| crystal | space group | method | V/N [A^3/atom] |
|---|---|---|---|
| orthorhombic Nb-Ga compound Nb$_2$Ga$_3$ | Fdd2 | r²SCAN | 15.9 |